| compound | method | closest Re separation at the energetically most favourable adsorption site [angstrom] | elevation above the unadsorbed surface's outermost atom at the energetically lowest site [angstrom] | net Bader charge at the lowest-energy adsorption site [e] | adatom local spin magnetic moment, magnitude, by Hirshfeld analysis at the energetically most favorable site [μ_B] | energy in the hcp hollow less that in the fcc hollow [eV] |
|---|---|---|---|---|---|---|
| a single Bi adatom on Re(0001) | r2SCAN+rVV10 | 2.81 | 2.38 | 0.12 | 0.00 | 0.121 |